Simulation summary

Crystal, System, Theory, Remark, "E_B(F 1s) (adsorbate-free surface E_vac = 0, calibrated to one experimental line) [eV]"
fluorinated monoclinic HfO2(-111) with a surface F density of 18.3 × 10¹⁴ cm⁻², "F atom (in a molecule with no bond to the surface; bonded to Cl; F-Cl 1.60 Å) of intact adsorbed ClF3, coverage 0.76 per nm²", HSE06 ΔSCF on r2SCAN+rVV10 geometries, "its lab check passed, but had no case like this; the surface is metastable, as it has a lower form; partly dissociated, with a bond stretched by over 18%; a bond of the surface opens; less sure, as electrons probably drifted into a level that the hole pulls down", 694.80